DFT results

Ti₃VO₈ [Immm] by DFT-PBEsol => ΔHf -2.95 eV per atom
RhPd₄Ni₄ (1 1 0) surface [I4/mmm], 11.2 Å thick layer by DFT-r2SCAN => theoretical bandgap energy 0.00 eV
NbMo₃Se₄Te₄ [P3m1] by r²SCAN+rVV10 (remark: doubtful: it includes the strain energy of another functional's geometry) => ΔHf -0.54 eV per atom
Ga₇AlAs₈ [Fmm2], substitutional Fe impurity at the Ga site (site 1 of 3), 1 in every 21 substituted by DFT-HSE06 => theoretical maximum gap around the Fermi energy 1.110 eV, theoretical ε(lowest unoccupied) − ε(highest occupied) 1.110 eV, total magnetization of the cell 5 μB, highest spin magnetic moment among all atomic sites 3.785 μB
Al₄P₃N [Pm3̄m] by DFT-r2SCAN => near-Fermi-level density of states (DOS, window half-width ≈ 0.4 eV) 0.213 states/eV per atom
AlAs by DFT-r2SCAN => theoretical maximum gap around the Fermi energy 1.802 eV, theoretical ε(lowest unoccupied) − ε(highest occupied) 1.802 eV [experiment: band gap 2.16 eV (approximate)]
YRh₂Zn₂ (1 0 0) surface [P4/mbm], 18.0 Å thick layer by HSE12 (remark: doubtful: it includes the strain energy of another functional's geometry) => surface energy γ 1.78 J m⁻²
Sn3GeSi12 [Cm], Ga substituting for Sn (next to 3 Si and 1 Sn), 1 in 9 by DFT-PBEsol => substitution energy E_sub -0.52 eV
Ag2PbSnCl6 [R3], neutral Cl vacancy (site 1 of 2), 30-atom cell by DFT-r2SCAN => average nearest-neighbor outward relaxation at the defect site -0.677 angstrom, largest atomic shift in the host crystal 1.306 angstrom
CoRh2Te4, (001) film, about 12 Å thick (on the ordered crystal's own axes), with S for the outermost Te by DFT-r2SCAN => near-Fermi-level density of states (DOS, window half-width ≈ 0.2 eV) 0.683 states/eV per atom
YSc₄InN₆ [Pm], substitutional Pb impurity at the Sc site (site 2 of 4), 1 in every 16 substituted by DFT-HSE06 => substitution energy E_sub 7.57 eV
CrAl4 [I4/m], (110) surface, 9.1 Å film by r²SCAN+SOC (remark: doubtful) => work function φ 4.09 eV
ZrMo₂B₄ [Immm] by DFT-PBEsol => near-Fermi-level density of states (DOS, window half-width ≈ 0.2 eV) 0.359 states/eV per atom, Hill shear modulus 210.8 GPa, Hill-averaged Young's modulus 510.4 GPa, Hill-averaged Poisson ratio 0.210, polycrystalline longitudinal sound velocity 8.655 km s⁻¹, transverse wave speed cT in a polycrystalline solid 5.241 km s⁻¹
Ta₂MoPd (1 1 0) surface [P4/mmm], 9.1 Å thick layer by HSEsol (remark: doubtful) => near-Fermi-level density of states (DOS, window half-width ≈ 0.2 eV) 0.485 states/eV per atom
Sc₂RhZn [Fm3̄m] by DFT-r2SCAN => cell length a 6.536 angstrom, ρ_calc 6.142 g/cm^3, mean nearest-neighbour (NN) spacing 2.830 angstrom, shortest interatomic distance d_min 2.830 angstrom
CsRbLi₂Br₄ [Imm2] by PET-OMAD-S (machine-learned potential) => incompressibility 16 GPa